Calculated properties

* W(110) bonded to TaN(110) (rock salt structure): r2SCAN+rVV10 film–substrate separation 2.02 angstrom
* Nb(110) on ThO2(111) (fluorite structure): r2SCAN+rVV10 film–substrate separation 1.58 angstrom
* Ag(111) on Ta2O5(100) (B-type pentoxide structure): r2SCAN+rVV10 film–substrate separation 2.41 angstrom
* W(110) bonded to ZrO$_2$(101) (tetragonal zirconia structure): r2SCAN+rVV10 film–substrate separation 1.52 angstrom
* Mo(110) bonded to TiO2-terminated BaTiO$_3$(001) (cubic perovskite type): r2SCAN+rVV10 film–substrate separation 1.84 angstrom
* Pt(001) bonded to LiF(001) (rock salt type): r2SCAN+rVV10 film–substrate separation 2.85 angstrom
* Ti(0001) bonded to MgO(110) (rock salt type): r2SCAN+rVV10 film–substrate separation 2.21 angstrom
* Rh(111) bonded to MgAl$_2$O$_4$(001) (spinel type): r2SCAN+rVV10 film–substrate separation 2.34 angstrom
* Ni(001) bonded to ZrSiO$_4$(101) (zircon type): r2SCAN+rVV10 film–substrate separation 1.90 angstrom
* TiN(001) on CaWO4(112) (scheelite structure): r2SCAN+rVV10 film–substrate separation 1.97 angstrom
* Cr(110) bonded to ScPO$_4$(100) (zircon type): r2SCAN+rVV10 film–substrate separation 1.84 angstrom
* Cu(001) bonded to Nb$_2$O$_5$(100) (B-type pentoxide type): r2SCAN+rVV10 film–substrate separation 1.73 angstrom
* Co(0001) on In2O3(110) (bixbyite structure): r2SCAN+rVV10 film–substrate separation 1.53 angstrom
* Ir(001) bonded to Y$_2$O$_3$(110) (bixbyite type): r2SCAN+rVV10 film–substrate separation 2.26 angstrom
* Au(111) on YAlO3(001) (orthorhombic perovskite structure): r2SCAN+rVV10 film–substrate separation 2.24 angstrom
* Ta(110) bonded to Sr-terminated SrHfO$_3$(101) (orthorhombic perovskite type): r2SCAN+rVV10 film–substrate separation 2.44 angstrom